According to PBEsol+DMFT, hexagonal intermetallic Nb2RuAl3(10-10) (#194) (4.5 Å slab) has a maximum long-time d-shell magnetic moment in the paramagnetic phase of 0.089 Bohr magnetons, a largest instantaneous d-shell magnetic moment of 1.743 Bohr magnetons and a ratio of the quasiparticle effective mass to the band mass of 1.108.

According to r²SCAN, Cd substituting for Ga in HfZn3Ga3 (R-3m) (1 in 12) has an a-axis length of 5.563 Å, a c-axis lattice parameter of 14.14 Å, a mean dopant-site bond length (CN = 10) of 2.851 Å and a relative change in volume per atom of 1.498 %.

According to r²SCAN, Fe on the Cu site (Fe_Cu) in rhombohedral intermetallic Mg3Y2Cu (#166) (substitution level 1/4) has an a-axis length of 5.860 Å, a c-axis lattice parameter of 14.17 Å, a mean dopant-site bond length (CN = 6) of 2.938 Å and a relative change in volume per atom of 0.590 %.

According to PBEsol, tetragonal niobium vanadium oxide NbVO5 (#129) has a formation energy of -2.56 eV atom⁻¹.

According to r²SCAN+SOC, the (100) surface of Y2ZrP3 (I4/mmm) (9.7 Å film) (remark: doubtful: it includes the strain energy of another functional's geometry) has a γ_surf of 1.53 J m-2.

According to HSE03, neutral Sn on the Au site (Sn_Au) (site 3 of 4) in tetragonal intermetallic Au9Ag2Sn (#123) (24 atoms per supercell) has a density of states N(E) averaged over approximately EF ± 0.4 eV of 0.263 states/eV per atom.

At the HSE06 level, rhombohedral intermetallic Fe4Co3 (#166) shows a theoretical energy band gap of 0.00 eV.

At the r²SCAN+rVV10 level, rhombohedral copper gallium phosphide Cu4GaP10 (#160) shows a density of states N(E) averaged over approximately EF ± 0.4 eV of 0.328 states/eV per atom.

At the PET-OMat-S (machine-learned potential) level, Sn on the Ge site (Sn_Ge) in triclinic La6SiGe2Se3 (#2) (substitution level 1/6) shows a substitution energy of 0.47 eV.

At the DD-r²SCANH level, tetragonal potassium sodium niobium oxide K2NaNbO4 (#82) shows a theoretical maximum gap around the Fermi energy of 7.690 eV and a theoretical highest occupied to lowest unoccupied eigenvalue gap of 7.690 eV.

According to HSE06, triclinic intermetallic Ir3Co4(001) (#2) (11.6 Å slab) (remark: doubtful) has a work function Φ of 4.84 eV.

At the r²SCAN+SOC level, Ge on the vanadium site (Ge_V) in L12 VCo3 (substitution level 1/8) shows a substitution energy of 0.53 eV.

At the LDA level, tetragonal intermetallic Y4RuCu3(110) (#123) (4.8 Å slab) shows a density of states N(E) averaged over approximately EF ± 0.2 eV of 0.817 states/eV per atom.

According to HSE06, tetragonal Cs2InCrI2Cl4 (#139) has an atomic volume of 36.2 Å^3/atom.

At the PBEsol level, Mn substituting for Lu in fergusonite LuNbO4 (C2/c) (1 in 4) shows a substitution energy of 6.75 eV.

At the AM05 level, the neutral S self-interstitial (S_i) in cubic Cu3PS4 (copper thiophosphate) (#215) (vs. pure elements, 32 atoms/cell) (remark: doubtful: it includes the strain energy of another functional's geometry) shows a ΔEf of 1.56 eV.